Simulation summary

HSE12s run on InScN2 (space group P3m1) (remark: doubtful: it includes the strain energy of another functional's geometry) finished: total energy with respect to the P-3m1 configuration with 50% unlike-atom pairs = 2.387 meV atom⁻¹
r²SCAN+SOC run on InSnCu2 (space group P-6m2) (remark: doubtful: it includes the strain energy of another functional's geometry) finished: total energy with respect to the P-3m1 configuration with 50% unlike-atom pairs = -6.923 meV atom⁻¹